First-principles data

| Formula | Space group | Case | Method | Remark | Result |
|---|---|---|---|---|---|
| Ta2N | P-3m1 | randomly placed N vacancies, 12.1 per 100 lattice sites, or 36% of the N sites | LDA on PBEsol geometries | a cell changed shape, which a film might not allow | density of states at the Fermi level 0.43 states/(eV atom) |
| β-Si3N4(0001) with 6.0 NH2 and 6.0 NH per nm² | - | etch step (*N)2(*NH)Si(OCH3) + HF(g) → (*N)2(*NH)SiF + CH3OH(g) (HF replacing OCH3), 1.50 nm² cell | r²SCAN+rVV10 | - | length of the new Si-F bond in the product 1.61 Å |